Computed values

| Compound | Space group | Method | Remark | Formation energy [eV per atom] |
|---|---|---|---|---|
| monoclinic MgTeSe<sub>4</sub> | #13 | vdW-DF2 | - | -0.29 |
| Hf4N3 | I4/mmm | HSE06 | doubtful: it includes the strain energy of another functional's geometry | -1.52 |